LAK gives Li3Pb (Fm-3m) (geometry optimized at the r²SCAN level) a mean Fermi velocity v_F of 9.45 ×10⁵ m/s.